wurtzite GaN co-doped with Mg (8.33% of cation sites) and Hf (8.33% of cation sites), (0001) film at 0% biaxial strain, one quasi-random Ga40Mg4Hf4N48 cell, single domain by r²SCAN (remark: the same calculation in r2SCAN+rVV10 missed its lab check) -> effective piezoelectric coefficient d33,f of a clamped film along the film normal 3.66 pm/V
substoichiometric polar Pca2_1 ZrO₂ with uncompensated oxygen vacancies occupying 3.12% of the O sublattice, (111) film at 0% biaxial strain, Zr32O62 cell, single domain, axis 1 the long one and 3 along the polarization as counted from fluorite by r2SCAN+rVV10 (remark: not checked against measurements) -> effective piezoelectric coefficient d33,f of a clamped film along the film normal -2.19 pm/V
polar orthorhombic (Pca21) ZrO₂ with Ti on 6.25% of the cation sites, (001) film at 0% biaxial strain, one quasi-random Zr30Ti2O64 cell, single domain, axis 1 the long one and 3 along the polarization as counted from fluorite by LDA (remark: not checked against measurements) -> effective piezoelectric coefficient d33,f of a clamped film along the film normal -5.29 pm/V
aluminum-doped Hf₀.₅Zr₀.₅O₂ in the polar Pca2_1 phase, Al on 6.25% of cation sites with compensating V_O on 1.56% of O sites, (111) film at -2% biaxial strain, one quasi-random Hf15Zr15Al2O63 cell, single domain, axis 1 the long one and 3 along the polarization as counted from fluorite by r²SCAN (remark: not checked against measurements; the polar phase is strongly distorted) -> effective piezoelectric coefficient d33,f of a clamped film along the film normal -6.00 pm/V
wurtzite AlN with Mg on 8.33% of the cation sites and Zr on 8.33% of the cation sites, (0001) film at +2% biaxial strain, one quasi-random Al40Mg4Zr4N48 cell, single domain by GGA-PBEsol (remark: the same calculation in r2SCAN+rVV10 missed its lab check) -> effective piezoelectric coefficient d33,f of a clamped film along the film normal 11.78 pm/V
wurtzite-type GaN, (0001) film at -1% biaxial strain, single domain by r2SCAN+rVV10 (remark: not checked against measurements) -> effective piezoelectric coefficient d33,f of a clamped film along the film normal 1.62 pm/V
scandium-doped HfO₂ in the polar Pca2_1 phase, Sc on 12.5% of cation sites with compensating V_O on 3.12% of O sites, (001) film at +2% biaxial strain, one quasi-random Hf28Sc4O62 cell, single domain, axis 1 the long one and 3 along the polarization as counted from fluorite by r²SCAN (remark: not checked against measurements) -> effective piezoelectric coefficient d33,f of a clamped film along the film normal -4.28 pm/V
wurtzite AlN co-doped with Mg (8.33% of cation sites) and Si (8.33% of cation sites), (0001) film at -1% biaxial strain, one quasi-random Al40Mg4Si4N48 cell, single domain by r2SCAN+rVV10 (remark: this method missed its lab check) -> effective piezoelectric coefficient d33,f of a clamped film along the film normal 3.34 pm/V
polar orthorhombic (Pca21) Hf0.5Zr0.5O2 with Ga on 12.5% of the cation sites and compensating vacancies on 3.12% of the O sites, (111) film at 0% biaxial strain, one quasi-random Hf14Zr14Ga4O62 cell, single domain, axis 1 the long one and 3 along the polarization as counted from fluorite by r²SCAN (remark: not checked against measurements; the polar phase is strongly distorted) -> effective piezoelectric coefficient d33,f of a clamped film along the film normal -3.00 pm/V
polar orthorhombic (Pca21) HfO2 with Ce on 12.5% of the cation sites, (111) film at +2% biaxial strain, one quasi-random Hf28Ce4O64 cell, single domain, axis 1 the long one and 3 along the polarization as counted from fluorite by r2SCAN+rVV10 (remark: not checked against measurements) -> effective piezoelectric coefficient d33,f of a clamped film along the film normal -1.33 pm/V
wurtzite GaN with Sc on 41.7% of the cation sites, (0001) film at -1% biaxial strain, one quasi-random Ga28Sc20N48 cell, single domain by r²SCAN (remark: the same calculation in r2SCAN+rVV10 missed its lab check) -> effective piezoelectric coefficient d33,f of a clamped film along the film normal 6.40 pm/V
polar orthorhombic (Pca21) ZrO₂ with Ce on 6.25% of the cation sites, (111) film at -1% biaxial strain, one quasi-random Zr30Ce2O64 cell, single domain, axis 1 the long one and 3 along the polarization as counted from fluorite by GGA-PBEsol (remark: not checked against measurements) -> effective piezoelectric coefficient d33,f of a clamped film along the film normal -3.39 pm/V
w-Al₀.₆₇Sc₀.₃₃N:B with B at 16.7% of cation sites, (0001) film at +1% biaxial strain, one quasi-random Al24Sc16B8N48 cell, single domain by r2SCAN+rVV10 (remark: this method missed its lab check) -> effective piezoelectric coefficient d33,f of a clamped film along the film normal 14.40 pm/V
gallium-doped ZrO₂ in the polar Pca2_1 phase, Ga on 6.25% of cation sites with compensating V_O on 1.56% of O sites, (111) film at +2% biaxial strain, one quasi-random Zr30Ga2O63 cell, single domain, axis 1 the long one and 3 along the polarization as counted from fluorite by r2SCAN+rVV10 (remark: not checked against measurements) -> effective piezoelectric coefficient d33,f of a clamped film along the film normal 2.51 pm/V
w-AlN:Gd with Gd at 16.7% of cation sites, (0001) film at -1% biaxial strain, one quasi-random Al40Gd8N48 cell, single domain by r²SCAN (remark: the same calculation in r2SCAN+rVV10 missed its lab check) -> effective piezoelectric coefficient d33,f of a clamped film along the film normal 4.22 pm/V
wurtzite GaN co-doped with Ca (16.7% of cation sites) and Si (16.7% of cation sites), (0001) film at -2% biaxial strain, one quasi-random Ga32Ca8Si8N48 cell, single domain by r2SCAN+rVV10 (remark: this method missed its lab check; functionals disagree widely) -> effective piezoelectric coefficient d33,f of a clamped film along the film normal 1.19 pm/V
polar orthorhombic (Pca21) Hf0.5Zr0.5O2, (001) film at -3% biaxial strain, one quasi-random Hf16Zr16O64 cell, single domain, axis 1 the long one and 3 along the polarization as counted from fluorite by LDA (remark: not checked against measurements; functionals disagree widely) -> effective piezoelectric coefficient d33,f of a clamped film along the film normal -1.65 pm/V
wurtzite AlN with Mg on 16.7% of the cation sites and Si on 16.7% of the cation sites, (0001) film at +2% biaxial strain, one quasi-random Al32Mg8Si8N48 cell, single domain by GGA-PBEsol (remark: the same calculation in r2SCAN+rVV10 missed its lab check) -> effective piezoelectric coefficient d33,f of a clamped film along the film normal 7.30 pm/V
wurtzite AlN co-doped with Zn (16.7% of cation sites) and Zr (16.7% of cation sites), (0001) film at +3% biaxial strain, one quasi-random Al32Zn8Zr8N48 cell, single domain by LDA (remark: the same calculation in r2SCAN+rVV10 missed its lab check) -> effective piezoelectric coefficient d33,f of a clamped film along the film normal 16.46 pm/V
aluminum-doped HfO₂ in the polar Pca2_1 phase, Al on 18.8% of cation sites with compensating V_O on 4.69% of O sites, stress-free, one quasi-random Hf26Al6O61 cell, single domain, axis 1 the long one and 3 along the polarization as counted from fluorite by GGA-PBEsol (remark: not checked against measurements; the polar phase is strongly distorted) -> d33,f piezo coefficient of a clamped thin film (c-axis direction) -14.86 pm/V
w-Al₀.₇₅Sc₀.₂₅N:Y with Y at 8.33% of cation sites, (0001) film at -1% biaxial strain, one quasi-random Al32Sc12Y4N48 cell, single domain by r²SCAN (remark: the same calculation in r2SCAN+rVV10 missed its lab check) -> effective piezoelectric coefficient d33,f of a clamped film along the film normal 8.40 pm/V
polar orthorhombic (Pca21) Hf0.5Zr0.5O2 with Sr on 3.12% of the cation sites and compensating vacancies on 1.56% of the O sites, (001) film at +1% biaxial strain, one quasi-random Zr16Hf15SrO63 cell, single domain, axis 1 the long one and 3 along the polarization as counted from fluorite by LDA (remark: not checked against measurements) -> effective piezoelectric coefficient d33,f of a clamped film along the film normal -5.19 pm/V
polar orthorhombic (Pca21) ZrO₂ with Ge on 6.25% of the cation sites, (111) film at -1% biaxial strain, one quasi-random Zr30Ge2O64 cell, single domain, axis 1 the long one and 3 along the polarization as counted from fluorite by r2SCAN+rVV10 (remark: not checked against measurements) -> effective piezoelectric coefficient d33,f of a clamped film along the film normal -6.39 pm/V
wurtzite AlN co-doped with Zn (16.7% of cation sites) and Ti (16.7% of cation sites), (0001) film at -1% biaxial strain, one quasi-random Al32Zn8Ti8N48 cell, single domain by GGA-PBEsol (remark: the same calculation in r2SCAN+rVV10 missed its lab check) -> effective piezoelectric coefficient d33,f of a clamped film along the film normal 4.69 pm/V
w-ZnO:Be with Be at 8.33% of cation sites, (0001) film at -3% biaxial strain, one quasi-random Zn44Be4O48 cell, single domain by GGA-PBEsol (remark: the same calculation in r2SCAN+rVV10 missed its lab check) -> effective piezoelectric coefficient d33,f of a clamped film along the film normal 3.09 pm/V
wurtzite AlN co-doped with Zn (8.33% of cation sites) and Zr (8.33% of cation sites), (0001) film at -3% biaxial strain, one quasi-random Al40Zn4Zr4N48 cell, single domain by r²SCAN (remark: the same calculation in r2SCAN+rVV10 missed its lab check) -> effective piezoelectric coefficient d33,f of a clamped film along the film normal 2.96 pm/V
Si-doped wurtzite AlN with Si on 6.25% of cation sites and charge-compensating vacancies on 2.08% of cation sites, (0001) film at -1% biaxial strain, one quasi-random Al44Si3N48 cell, single domain by GGA-PBEsol (remark: the same calculation in r2SCAN+rVV10 missed its lab check) -> effective piezoelectric coefficient d33,f of a clamped film along the film normal 3.81 pm/V
polar orthorhombic (Pca21) HfO2 with In on 6.25% of the cation sites and compensating vacancies on 1.56% of the O sites, (111) film at -2% biaxial strain, one quasi-random Hf30In2O63 cell, single domain, axis 1 the long one and 3 along the polarization as counted from fluorite by r2SCAN+rVV10 (remark: not checked against measurements) -> effective piezoelectric coefficient d33,f of a clamped film along the film normal -2.59 pm/V
beryllium-doped HfO₂ in the polar Pca2_1 phase, Be on 3.12% of cation sites with compensating V_O on 1.56% of O sites, (111) film at 0% biaxial strain, one quasi-random Hf31BeO63 cell, single domain, axis 1 the long one and 3 along the polarization as counted from fluorite by LDA (remark: not checked against measurements) -> effective piezoelectric coefficient d33,f of a clamped film along the film normal -1.28 pm/V
HfO₂ (Pca2₁), (011) film at -2% biaxial strain, single domain, axis 1 the long one and 3 along the polarization as counted from fluorite by LDA (remark: not checked against measurements) -> effective piezoelectric coefficient d33,f of a clamped film along the film normal -0.64 pm/V
aluminum-doped HfO₂ in the polar Pca2_1 phase, Al on 12.5% of cation sites with compensating V_O on 3.12% of O sites, (111) film at -2% biaxial strain, one quasi-random Hf28Al4O62 cell, single domain, axis 1 the long one and 3 along the polarization as counted from fluorite by r²SCAN (remark: not checked against measurements; a more distorted form of the stress-free polar phase is lower) -> effective piezoelectric coefficient d33,f of a clamped film along the film normal -4.83 pm/V
wurtzite AlN with B on 4.17% of the cation sites, (0001) film at +1% biaxial strain, one quasi-random Al46B2N48 cell, single domain by r²SCAN (remark: the same calculation in r2SCAN+rVV10 missed its lab check) -> effective piezoelectric coefficient d33,f of a clamped film along the film normal 4.48 pm/V